{"formula": "Ge-doped tetragonal Hf0.5Zr0.5O2 (P42/nmc) with 6.25% of the cation sites substituted", "case": "epitaxially strained to the (111) plane of the polar phase at -1% biaxial strain, in its own lowest-energy orientation, single Hf15Zr15Ge2O64 SQS", "xc": "DFT-LDA", "remark": "not checked against measurements; the tetragonal cell is distorted, and is tetragonal only on average", "mean optical dielectric constant": 5.27}
{"formula": "P42/nmc tetragonal Hf0.5Zr0.5O2, Y on 12.5% of cation sites, compensating O vacancies on 3.12% of O sites", "case": "zero pressure, one Hf14Zr14Y4O62 SQS", "xc": "DFT-LDA", "remark": "not checked against measurements", "mean optical dielectric constant": 5.23}
{"formula": "O-deficient, Yb-doped monoclinic Hf0.5Zr0.5O2 (P21/c), 6.25% of cation sites holding Yb and 1.56% of O sites empty for charge neutrality", "case": "zero pressure, one Hf15Zr15Yb2O63 SQS", "xc": "HSE", "remark": "not checked against measurements", "mean optical dielectric constant": 4.33}
{"formula": "tetragonal (P42/nmc) ZrO2 co-doped with 6.25 at.% La and 3.12 at.% W (cation basis)", "case": "zero pressure, one Zr29La2WO64 SQS", "xc": "r²SCAN", "remark": "not checked against measurements", "mean optical dielectric constant": 5.06}
{"formula": "polar orthorhombic (Pca21) ZrO2 with Sr on 6.25% of the cation sites and compensating vacancies on 3.12% of the O sites, with the dopants filling adjacent cation planes in turn, normal to the polar phase's b axis", "case": "stress-free, Zr30Sr2O62 cell", "xc": "DFT-LDA", "remark": "not checked against measurements", "mean optical dielectric constant": 5.35}
{"formula": "tetragonal (P42/nmc) HfO2 with Bi on 12.5% of the cation sites and compensating vacancies on 3.12% of the O sites", "case": "stress-free, one quasi-random Hf28Bi4O62 cell", "xc": "HSE", "remark": "not checked against measurements; the tetragonal cell is distorted, and is tetragonal only on average", "mean optical dielectric constant": 4.63}
{"formula": "Pca21 Y:HfO2 (6.25% Y on the cation sublattice, 1.56% compensating V_O on the O sublattice, dopants filling adjacent (001) cation planes in sequence)", "case": "no applied stress or strain, modeled with a Hf30Y2O63 cell", "xc": "r²SCAN+rVV10", "remark": "not checked against measurements", "mean optical dielectric constant": 4.68}
{"formula": "tetragonal (P42/nmc) HfO2 co-doped with 9.38 at.% La and 9.38 at.% P (cation basis)", "case": "zero pressure, one Hf26La3P3O64 SQS", "xc": "r²SCAN", "remark": "not checked against measurements; the tetragonal cell is distorted, and is tetragonal only on average", "mean optical dielectric constant": 4.47}
{"formula": "O-deficient, Er-doped monoclinic Hf0.5Zr0.5O2 (P21/c), 6.25% of cation sites holding Er and 1.56% of O sites empty for charge neutrality", "case": "zero pressure, one Hf15Zr15Er2O63 SQS", "xc": "r²SCAN+rVV10", "remark": "not checked against measurements", "mean optical dielectric constant": 4.65}
{"formula": "polar orthorhombic (Pca21) Hf0.5Zr0.5O2 with Lu on 12.5% of the cation sites and compensating vacancies on 3.12% of the O sites", "case": "stress-free, one quasi-random Hf14Zr14Lu4O62 cell", "xc": "r²SCAN", "remark": "not checked against measurements", "mean optical dielectric constant": 4.72}
{"formula": "O-deficient, In-doped monoclinic ZrO2 (P21/c), 6.25% of cation sites holding In and 1.56% of O sites empty for charge neutrality", "case": "zero pressure, one Zr30In2O63 SQS", "xc": "DFT-LDA", "remark": "not checked against measurements", "mean optical dielectric constant": 5.24}
{"formula": "tetragonal (P42/nmc) ZrO2 with S on 3.12% of the anion sites", "case": "no applied stress or strain, modeled with a Zr32O62S2 cell", "xc": "r²SCAN", "remark": "not checked against measurements; the tetragonal cell is distorted, and is tetragonal only on average", "mean optical dielectric constant": 5.20}
{"formula": "tetragonal (P42/nmc) ZrO2 co-doped with 12.5 at.% In and 12.5 at.% Nb (cation basis)", "case": "zero pressure, one Zr24In4Nb4O64 SQS", "xc": "DFT-LDA", "remark": "not checked against measurements", "mean optical dielectric constant": 5.66}
{"formula": "P42/nmc tetragonal HfO2, Ca on 3.12% of cation sites, compensating O vacancies on 1.56% of O sites", "case": "epitaxially strained to the (111) plane of the polar phase at -3% biaxial strain, in its own lowest-energy orientation, single Hf31CaO63 SQS", "xc": "r²SCAN+rVV10", "remark": "not checked against measurements; the tetragonal cell is distorted, and is tetragonal only on average", "mean optical dielectric constant": 4.56}
{"formula": "polar orthorhombic (Pca21) HfO2 with Sn on 6.25% of the cation sites", "case": "stress-free, one quasi-random Hf30Sn2O64 cell", "xc": "r²SCAN+rVV10", "remark": "not checked against measurements", "mean optical dielectric constant": 4.73}
{"formula": "P42/nmc tetragonal Hf0.5Zr0.5O2, Al on 6.25% of cation sites, compensating O vacancies on 1.56% of O sites", "case": "epitaxially strained to the (001) plane of the polar phase at -2% biaxial strain, in its own lowest-energy orientation, single Hf15Zr15Al2O63 SQS", "xc": "r²SCAN+rVV10", "remark": "not checked against measurements", "mean optical dielectric constant": 4.84}
{"formula": "Pca2_1 HfO2:Ce (6.25% of cation sites) with the dopants placed in successive adjacent cation planes perpendicular to the polar phase's c axis", "case": "no applied stress or strain, modeled with a Hf30Ce2O64 cell", "xc": "r²SCAN", "remark": "not checked against measurements", "mean optical dielectric constant": 4.85}
{"formula": "tetragonal (P42/nmc) ZrO2 doped with Sn on 3.12% of the cation sites, plus uncompensated vacancies on 3.12% of the O sites", "case": "zero pressure, one Zr31SnO62 SQS", "xc": "r²SCAN+rVV10", "remark": "not checked against measurements", "mean optical dielectric constant": 5.43}
{"formula": "vacancy-compensated Gd-doped Pca2₁ Hf0.25Zr0.75O2, Gd on 12.5% of cation sites and vacancies on 3.12% of O sites", "case": "zero pressure, one Zr21Hf7Gd4O62 SQS", "xc": "r²SCAN+rVV10", "remark": "not checked against measurements; the polar phase is strongly distorted; a more distorted form of the stress-free polar phase is lower", "mean optical dielectric constant": 4.84}
{"formula": "Ge-doped polar orthorhombic ZrO2 (Pca2₁) with Ge on 6.25% of cation sites", "case": "zero pressure, one Zr30Ge2O64 SQS", "xc": "HSE", "remark": "not checked against measurements", "mean optical dielectric constant": 4.63}
{"formula": "monoclinic (P21/c) Hf0.5Zr0.5O2 with Sc on 6.25% of cation sites and F on 3.12% of anion sites", "case": "zero pressure, one Hf15Zr15Sc2O62F2 SQS", "xc": "HSE", "remark": "not checked against measurements", "mean optical dielectric constant": 4.32}
{"formula": "monoclinic (P21/c) HfO2 with Ce on 9.38% of the cation sites", "case": "stress-free, one quasi-random Hf29Ce3O64 cell", "xc": "r²SCAN+rVV10", "remark": "not checked against measurements", "mean optical dielectric constant": 4.78}
{"formula": "P42/nmc tetragonal Hf0.5Zr0.5O2, Zn on 3.12% of cation sites, compensating O vacancies on 1.56% of O sites", "case": "zero pressure, one Zr16Hf15ZnO63 SQS", "xc": "HSE", "remark": "not checked against measurements; the tetragonal cell is distorted, and is tetragonal only on average", "mean optical dielectric constant": 4.53}
{"formula": "tetragonal P42/nmc ZrO2 co-doped with Y on 3.12% of cation sites and F on 1.56% of anion sites", "case": "zero pressure, one Zr31YO63F SQS", "xc": "r²SCAN+rVV10", "remark": "not checked against measurements", "mean optical dielectric constant": 5.04}